DFT results

Within r²SCAN, Rh migration by the vacancy mechanism in PtAl2 (Fm-3m) (on Al's site, paired with a vacancy of Al) is found to have a Bader atomic charge of rhodium in the transition-state configuration of -0.95 e, a magnetic moment of Rh at the transition state of 0 μ_B, a V_rel (saddle point) of -2.9 Å³, a closest Rh-Al contact in the saddle-point configuration of 2.51 Å and a closest Rh-Pt contact in the saddle-point configuration of 2.60 Å.